Simulation summary

formula	symmetry	method	elastic stiffness c33 [GPa]	elastic stiffness c44 [GPa]	VRH Poisson's ratio	longitudinal wave speed c<sub>L</sub> in a polycrystal [km/s]	transverse elastic wave velocity in the polycrystal [km/s]	Debye characteristic temperature from elastic data [K]
NiBiIn<sub>4</sub>	P4/mmm	DFT (LDA)	115.9	6.16	0.396	3.181	1.318	153.8